Calculated properties

Q: What does r2SCAN meta-GGA give for Os3Ru3W2 in No. 6?
A: The interband ε2 (3 eV) is 35 and the interband ε2 (5 eV) is 16.

Task: estimate the r2SCAN meta-GGA result for SrLaAuSn in F-43m.
Answer: interband ε2 (0.5 eV) 111, interband ε2 (0.75 eV) 50, interband ε2 (1 eV) 25, interband ε2 (1.25 eV) 36, interband ε2 (1.5 eV) 20 and interband ε2 (2 eV) 23

Q: What does r2SCAN meta-GGA give for ZnRuP in No. 62?
A: The interband ε2 (3 eV) is 16 and the interband ε2 (5 eV) is 11.

Task: estimate the r2SCAN meta-GGA result for Co3Hf2Si in No. 194.
Answer: interband ε2 (0.5 eV) 56, interband ε2 (0.75 eV) 51, interband ε2 (1 eV) 49, interband ε2 (1.25 eV) 35, interband ε2 (1.5 eV) 35 and interband ε2 (2 eV) 25

Q: What does r2SCAN meta-GGA give for Pd5GaTe in P4/mmm?
A: The interband ε2 (3 eV) is 9.8 and the interband ε2 (5 eV) is 6.1.

Task: estimate the r2SCAN meta-GGA result for Zr2C in Pnma.
Answer: interband ε2 (0.5 eV) 49, interband ε2 (0.75 eV) 42, interband ε2 (1 eV) 27, interband ε2 (1.25 eV) 22, interband ε2 (1.5 eV) 15 and interband ε2 (2 eV) 10

Task: estimate the r2SCAN meta-GGA result for Ba3Au in P4/mmm.
Answer: interband ε2 (3 eV) 3.7 and interband ε2 (5 eV) 3.4

Task: estimate the r2SCAN meta-GGA result for Ti2RhSr3O9 in No. 164.
Answer: interband ε2 (3 eV) 2.8 and interband ε2 (5 eV) 7.6

Task: estimate the r2SCAN meta-GGA result for Co5Zr4Mg in No. 123.
Answer: interband ε2 (0.5 eV) 50, interband ε2 (0.75 eV) 40, interband ε2 (1 eV) 21, interband ε2 (1.25 eV) 19, interband ε2 (1.5 eV) 20 and interband ε2 (2 eV) 18

Task: estimate the r2SCAN meta-GGA result for Au3Sb in No. 59.
Answer: interband ε2 (0.5 eV) 115, interband ε2 (0.75 eV) 80, interband ε2 (1 eV) 58, interband ε2 (1.25 eV) 42, interband ε2 (1.5 eV) 32 and interband ε2 (2 eV) 19

Q: What does r2SCAN meta-GGA give for VWSi4 in C2/m?
A: The interband ε2 (3 eV) is 17 and the interband ε2 (5 eV) is 24.

Q: What does r2SCAN meta-GGA give for ZnRu6Nb5 in No. 65?
A: The interband ε2 (0.5 eV) is 68, the interband ε2 (0.75 eV) is 48, the interband ε2 (1 eV) is 40, the interband ε2 (1.25 eV) is 33, the interband ε2 (1.5 eV) is 30 and the interband ε2 (2 eV) is 31.

Task: estimate the r2SCAN meta-GGA result for SnIr2Ba2 in No. 15.
Answer: interband ε2 (3 eV) 13 and interband ε2 (5 eV) 6.2

Q: What does r2SCAN meta-GGA give for Sc4Si2N in No. 139?
A: The interband ε2 (0.5 eV) is 29, the interband ε2 (0.75 eV) is 21, the interband ε2 (1 eV) is 16, the interband ε2 (1.25 eV) is 13, the interband ε2 (1.5 eV) is 15 and the interband ε2 (2 eV) is 18.

Q: What does r2SCAN meta-GGA give for Hf2Se3 in C2/c?
A: The interband ε2 (0.5 eV) is 7.5, the interband ε2 (0.75 eV) is 4.7, the interband ε2 (1 eV) is 14, the interband ε2 (1.25 eV) is 17, the interband ε2 (1.5 eV) is 13 and the interband ε2 (2 eV) is 3.8.

Task: estimate the r2SCAN meta-GGA result for AlPdMg in No. 74.
Answer: interband ε2 (0.5 eV) 62, interband ε2 (0.75 eV) 44, interband ε2 (1 eV) 38, interband ε2 (1.25 eV) 26, interband ε2 (1.5 eV) 17 and interband ε2 (2 eV) 18

Task: estimate the r2SCAN meta-GGA result for PtNiZrMg in No. 216.
Answer: interband ε2 (3 eV) 12 and interband ε2 (5 eV) 7.8

Q: What does r2SCAN meta-GGA give for Zn23Lu6 in No. 225?
A: The interband ε2 (3 eV) is 17 and the interband ε2 (5 eV) is 5.7.

Task: estimate the r2SCAN meta-GGA result for AuPd3Ca2Si4 in No. 115.
Answer: interband ε2 (3 eV) 8.0 and interband ε2 (5 eV) 6.5

Q: What does r2SCAN meta-GGA give for Ni6CaAs4 in No. 187?
A: The interband ε2 (3 eV) is 10 and the interband ε2 (5 eV) is 8.4.

Task: estimate the r2SCAN meta-GGA result for Al5Y in No. 182.
Answer: interband ε2 (0.5 eV) 159, interband ε2 (0.75 eV) 93, interband ε2 (1 eV) 81, interband ε2 (1.25 eV) 69, interband ε2 (1.5 eV) 56 and interband ε2 (2 eV) 34

Task: estimate the r2SCAN meta-GGA result for PdCeP in No. 194.
Answer: interband ε2 (0.5 eV) 11, interband ε2 (0.75 eV) 3.7, interband ε2 (1 eV) 3.8, interband ε2 (1.25 eV) 4.4, interband ε2 (1.5 eV) 19 and interband ε2 (2 eV) 20

Task: estimate the r2SCAN meta-GGA result for Y3IrAl3SnGe in P-6.
Answer: interband ε2 (3 eV) 17 and interband ε2 (5 eV) 8.9

Task: estimate the r2SCAN meta-GGA result for GaCuNiBa in No. 160.
Answer: interband ε2 (0.5 eV) 28, interband ε2 (0.75 eV) 21, interband ε2 (1 eV) 17, interband ε2 (1.25 eV) 14, interband ε2 (1.5 eV) 11 and interband ε2 (2 eV) 12

Q: What does r2SCAN meta-GGA give for GaAgMg2 in No. 123?
A: The interband ε2 (0.5 eV) is 64, the interband ε2 (0.75 eV) is 81, the interband ε2 (1 eV) is 44, the interband ε2 (1.25 eV) is 22, the interband ε2 (1.5 eV) is 20 and the interband ε2 (2 eV) is 10.

Task: estimate the r2SCAN meta-GGA result for Ir3Ru3V2 in No. 6.
Answer: interband ε2 (0.5 eV) 124, interband ε2 (0.75 eV) 59, interband ε2 (1 eV) 39, interband ε2 (1.25 eV) 47, interband ε2 (1.5 eV) 48 and interband ε2 (2 eV) 46

Q: What does r2SCAN+rVV10 give for AuAc4S7 in No. 12?
A: The interband ε2 (3 eV) is 2.3 and the interband ε2 (5 eV) is 6.6.

Task: estimate the r2SCAN meta-GGA result for Ag5Ca6 in No. 71.
Answer: interband ε2 (3 eV) 2.6 and interband ε2 (5 eV) 2.5

Task: estimate the r2SCAN meta-GGA result for Ba2CaZn3 in Cmmm.
Answer: interband ε2 (3 eV) 4.8 and interband ε2 (5 eV) 2.9

Task: estimate the r2SCAN meta-GGA result for Ir2Mg2La in No. 139.
Answer: interband ε2 (0.5 eV) 17, interband ε2 (0.75 eV) 23, interband ε2 (1 eV) 21, interband ε2 (1.25 eV) 23, interband ε2 (1.5 eV) 25 and interband ε2 (2 eV) 26

Task: estimate the r2SCAN+rVV10 result for InTe2Se in No. 11.
Answer: interband ε2 (0.5 eV) 15, interband ε2 (0.75 eV) 10, interband ε2 (1 eV) 7.3, interband ε2 (1.25 eV) 11, interband ε2 (1.5 eV) 14 and interband ε2 (2 eV) 17

Task: estimate the r2SCAN meta-GGA result for Co2TiIn in Fm-3m.
Answer: interband ε2 (3 eV) 26 and interband ε2 (5 eV) 7.9